Calculated properties

DFT-HSE06 predicts that a N$_{\mathrm{O}}$ center in β-gallium sesquioxide [C2/m] (charge +2, spin 1/2, on the O site with 3 Ga at a mean 1.91 Å, about C1 symmetry, nucleus: O with 3 Ga at 1.82 to 1.94 Å, 2.84 Å from the atom with the most spin) has a ¹⁷O A-tensor eigenvalue of smallest magnitude of -2.79 MHz, a ¹⁷O A-tensor eigenvalue of intermediate magnitude of -2.85 MHz, a ¹⁷O principal hyperfine coupling constant (largest in magnitude) of -13.0 MHz and a core contribution to the ¹⁷O Fermi contact term of 2.49 MHz. DFT-HSE06 predicts that C$_{\mathrm{O}}$-v$_{\mathrm{O}}$ in monoclinic hafnium zirconate [Pc] (polar orthorhombic phase, Hf and Zr in alternate (001) planes, charge -1, spin 1/2, on the O site with 1 Hf and 2 Zr at a mean 2.11 Å and the O site with 2 Hf and 2 Zr at a mean 2.19 Å, about C1 symmetry, nucleus: O with 2 Zr at 2.06 to 2.13 Å and 1 Hf at 2.14 Å, 2.13 Å from the atom with the most spin) (remark: this charge is never the stable one) has a ¹⁷O A-tensor eigenvalue of smallest magnitude of -3.53 MHz, a ¹⁷O A-tensor eigenvalue of intermediate magnitude of -3.67 MHz, a ¹⁷O principal hyperfine coupling constant (largest in magnitude) of -12.1 MHz and a core contribution to the ¹⁷O Fermi contact term of 1.85 MHz. DFT-HSE06 predicts that a Cu$_{\mathrm{Ti}}$ center in anatase titanium(IV) oxide (charge +2, spin 5/2, about Cs symmetry, nucleus: O with 2 Ti at 1.92 to 1.94 Å and 1 Cu at 1.93 Å, 1.93 Å from the atom with the most spin) (remark: a lower, rearranged state exists) has a ¹⁷O A-tensor eigenvalue of smallest magnitude of -8.16 MHz, a ¹⁷O A-tensor eigenvalue of intermediate magnitude of -8.90 MHz, a ¹⁷O principal hyperfine coupling constant (largest in magnitude) of -22.3 MHz and a core contribution to the ¹⁷O Fermi contact term of 4.01 MHz. DFT-HSE06 gives v$_{\mathrm{O}}$-v$_{\mathrm{Zr}}$ in monoclinic zirconium(IV) oxide (charge -1, spin 1/2, on the O site with 3 Zr at a mean 2.09 Å, about C1 symmetry, nucleus: O with 3 Zr at 2.06 to 2.17 Å, 2.6 Å from the atom with the most spin) (remark: this charge is never the stable one) a ¹⁷O A-tensor eigenvalue of smallest magnitude of -3.75 MHz, a ¹⁷O A-tensor eigenvalue of intermediate magnitude of -4.01 MHz, a ¹⁷O principal hyperfine coupling constant (largest in magnitude) of -26.8 MHz and a core contribution to the ¹⁷O Fermi contact term of 6.21 MHz. DFT-HSE06 gives Ti on Hf's site in monoclinic HfO2 [P21/c] (charge +1, spin 1/2, about C1 symmetry, nucleus: O with 3 Hf at 2.05 to 2.12 Å, 2.73 Å from the atom with the most spin) a ¹⁷O A-tensor eigenvalue of smallest magnitude of 1.41 MHz, a ¹⁷O A-tensor eigenvalue of intermediate magnitude of 1.72 MHz, a ¹⁷O principal hyperfine coupling constant (largest in magnitude) of -10.1 MHz and a core contribution to the ¹⁷O Fermi contact term of 3.10 MHz. DFT-HSE06 predicts that v$_{\mathrm{Ga}}$-H$_{\mathrm{i}}$ in monoclinic indium gallium zinc oxide [P2/m] (Ga and Zn ordered in rows, charge -1, spin 1/2, about C1 symmetry, nucleus: O with 1 Ga at 1.89 Å and 1 Zn at 2.00 Å, with the most spin) (remark: this charge is never the stable one) has a ¹⁷O A-tensor eigenvalue of smallest magnitude of 74.5 MHz, a ¹⁷O A-tensor eigenvalue of intermediate magnitude of 75.6 MHz, a ¹⁷O principal hyperfine coupling constant (largest in magnitude) of -287 MHz and a core contribution to the ¹⁷O Fermi contact term of 104 MHz. DFT-HSE06 predicts that Si$_{\mathrm{Al}}$-v$_{\mathrm{O}}$ in sapphire (aluminum(III) oxide) (charge 0, spin 1/2, about C1 symmetry, nucleus: O with 4 Al at 1.83 to 2.02 Å, 4.35 Å from the atom with the most spin) (remark: this charge is never the stable one) has a ¹⁷O A-tensor eigenvalue of smallest magnitude of -77.7 MHz, a ¹⁷O A-tensor eigenvalue of intermediate magnitude of -78.0 MHz, a ¹⁷O principal hyperfine coupling constant (largest in magnitude) of -101 MHz and a core contribution to the ¹⁷O Fermi contact term of 4.84 MHz. DFT-HSE06 gives a v$_{\mathrm{O}}$ center in alpha-quartz silicon(IV) oxide (charge +1, spin 1/2, about C1 symmetry, nucleus: O with 2 Si at 1.61 to 1.62 Å, 1.62 Å from the atom with the most spin, the 3rd highest in isotropic coupling's size of 3 such) (remark: this charge is never the stable one) a ¹⁷O A-tensor eigenvalue of smallest magnitude of -40.8 MHz, a ¹⁷O A-tensor eigenvalue of intermediate magnitude of -42.0 MHz, a ¹⁷O principal hyperfine coupling constant (largest in magnitude) of -79.1 MHz and a core contribution to the ¹⁷O Fermi contact term of 9.17 MHz. DFT-HSE06 gives v$_{\mathrm{O}}$-v$_{\mathrm{O}}$ in cubic yttrium sesquioxide (charge +1, spin 1/2, about C2 symmetry, nucleus: O with 4 Y at 2.25 to 2.36 Å, 4.72 Å from the atom with the most spin, mean of 2 alike) a ¹⁷O A-tensor eigenvalue of smallest magnitude of -3.05 MHz, a ¹⁷O A-tensor eigenvalue of intermediate magnitude of -3.30 MHz, a ¹⁷O principal hyperfine coupling constant (largest in magnitude) of -6.44 MHz and a core contribution to the ¹⁷O Fermi contact term of 0.55 MHz. DFT-HSE06 predicts that a N$_{\mathrm{O}}$ center in tetragonal hafnium(IV) silicate [I4$_1$/amd] (charge 0, spin 1/2, about Cs symmetry, nucleus: O with 1 Si at 1.63 Å and 2 Hf at 2.11 to 2.26 Å, 3.04 Å from the atom with the most spin, mean of 2 alike) has a ¹⁷O A-tensor eigenvalue of smallest magnitude of -0.22 MHz, a ¹⁷O A-tensor eigenvalue of intermediate magnitude of -0.38 MHz, a ¹⁷O principal hyperfine coupling constant (largest in magnitude) of -5.01 MHz and a core contribution to the ¹⁷O Fermi contact term of 1.11 MHz. DFT-HSE06 gives v$_{\mathrm{O}}$-v$_{\mathrm{Si}}$ in sinoite (disilicon dinitride oxide) (charge -3, spin 1/2, about C1 symmetry, nucleus: O with 2 Si at 1.63 Å, 4.28 Å from the atom with the most spin) a ¹⁷O A-tensor eigenvalue of smallest magnitude of -3.13 MHz, a ¹⁷O A-tensor eigenvalue of intermediate magnitude of -3.23 MHz, a ¹⁷O principal hyperfine coupling constant (largest in magnitude) of -5.36 MHz and a core contribution to the ¹⁷O Fermi contact term of 0.47 MHz. DFT-HSE06 predicts that a Zn$_{\mathrm{In}}$ center in bixbyite diindium trioxide [Ia$\bar{3}$] (charge +1, spin 1, on the In site with 6 O at a mean 2.19 Å, about C2 symmetry, nucleus: O with 4 In at 2.14 to 2.29 Å, 2.66 Å from the atom with the most spin, mean of 2 alike) (remark: a lower, rearranged state exists) has a ¹⁷O A-tensor eigenvalue of smallest magnitude of 1.71 MHz, a ¹⁷O A-tensor eigenvalue of intermediate magnitude of 1.90 MHz, a ¹⁷O principal hyperfine coupling constant (largest in magnitude) of -23.5 MHz and a core contribution to the ¹⁷O Fermi contact term of 7.28 MHz.